DFT results

At the rev-vdW-DF2 level, Hf(OEt)4 adsorbed on bare β-Mo2N(001) (undissociated, 0.69 molecules/nm²) (remark: the surface is metastable, as it has a lower form) shows a length of the shortest adsorbate-to-surface O-Mo bond of 2.16 angstrom. According to rev-vdW-DF2, the CH$_3$OH adsorbate on molybdenum (110) with ethylbenzene preadsorbed at an areal density of 1.7 nm⁻² (1.75 nm² cell, PhEt: ethylbenzene) (remark: the search may have missed a lower arrangement of the layer) has a d(O_ads–Mo_surf), shortest of 2.32 angstrom, a carbon–hydrogen bond length in the adsorbate of 1.10 angstrom, a carbon–oxygen bond length in the adsorbate of 1.45 angstrom and an oxygen–hydrogen bond length in the adsorbate of 0.99 angstrom.